| compound | system | theory | shortest Cr-C bond in the coordination sphere of the central atom [Å] | maximum centre–ligand Cr–C bond distance [Å] | q<sub>IAO</sub> of the central Cr [e] | net Bader charge on the Cr center [e] |
|---|---|---|---|---|---|---|
| gaseous Cr(CO)5(CNMe) | CNMe: methyl isocyanide | PBE0-D3(BJ) | 1.870 | 1.949 | 0.33 | 1.18 |
| gaseous Cr(C6H6)(CO)3 | - | PBE0-D3(BJ) | 1.833 | 2.188 | 0.44 | 1.09 |
| gaseous Cr(C2H4)(CO)5 | - | PBE0-D3(BJ) | 1.850 | 2.282 | 0.37 | 1.15 |